- Ta5Al3C (P-31m): HSE06 density of states N(E) averaged over approximately E_F ± 0.4 eV 0.282 states/eV per atom
- InAl5As6 (R3): HSE06 calculated largest energy gap near the Fermi level 2.268 eV, calculated gap between the highest occupied and lowest unoccupied levels 2.268 eV
- YScGa (P4/nmm): r2SCAN density of states N(E) averaged over approximately E_F ± 0.4 eV 1.070 states/eV per atom
- BaCu2Se2 (P-3m1), (11-20) slab, 10.4 Å thin film: HSE06 surface energy σ 0.3 J/m²
- MnB (Cmcm), (001) surface, 4.4 Å film: HSEsol total magnetic moment per atom 1.4 μB/atom
- VCr4Al (P4/mmm): PBEsol lattice parameter a 2.881 angstrom, lattice constant c 8.700 angstrom, volumetric mass density 6.576 g cm⁻³, mean nearest-neighbour distance 2.450 angstrom, minimum interatomic distance 2.397 angstrom
- GaBi2 (I4/mmm), (100) slab, 9.3 Å thin film: r2SCAN work function φ 4.2 eV
- Mo3VS3Te5 (P1), substitutional tungsten impurity at the molybdenum site (site 1 of 3), on 1 of 6 sublattice sites: optB88-vdW density of states N(E) averaged over approximately E_F ± 0.4 eV 0.331 states/eV per atom
- CdSnGe2O6 (C2/c), (010) slab, 10.0 Å thin film: HSE12s electron affinity 3.5 eV
- Ca3LaNi8 (R3m), neutral nickel-site vacancy (site 1 of 4), 36-site supercell: r2SCAN+rVV10 density of states N(E) averaged over approximately E_F ± 0.4 eV 0.741 states/eV per atom
- GaB4As5 (Imm2): HSE06 (remark: doubtful: it includes the strain energy of another functional's geometry) enthalpy of formation -0.1 eV atom⁻¹
- TaNi5 (Cmmm), (100) slab, 5.4 Å thin film: r2SCAN work function φ 4.7 eV